Computed values

TaCoSi (#62), Al(Si) defect, 1 out of 8; HSE06; substitution energy E_sub: 1.51 eV
Zr2MoAu (P4/mmm); HSE03+SOC; theoretical VBM–CBM gap: 0.00 eV
(11-20)-oriented V2GaC surface (#166), 5.8 Å thick film; GGA-PBEsol; DOS near EF (about ±0.2 eV): 0.718 states/eV per atom
cubic perovskite BaNbO3 (#221), Mn(Nb) defect, 12.5% Mn-doped; HSE06; maximum site-projected spin moment: 4.409 μ_B